Computed values

Pb2MgSSe2 in I4mm | hybrid DFT (HSE06) | theoretical band gap 1.46 eV
Ca2CdCuO4 in Cmmm, #65 | TPSS | theoretical band gap 0.00 eV